compound  system  functional  remark  minimum bond length from adsorbed-species nickel to surface aluminum [Å]  nearest-neighbour distance from adsorbate Ni to surface Ni [Å]  minimum bond length from adsorbed-species chlorine to surface nickel [Å]  d_Ni–Cl of the adsorbed species [Å]
NiCl adsorbed on Al/Ni-terminated NiAl(110) precovered with 7.5 AlCl per nm²  0.94 nm² cell  rev-vdW-DF2  the layer rearranges into a higher form than its reference, and a lower one may exist  2.42  2.44  2.42  2.17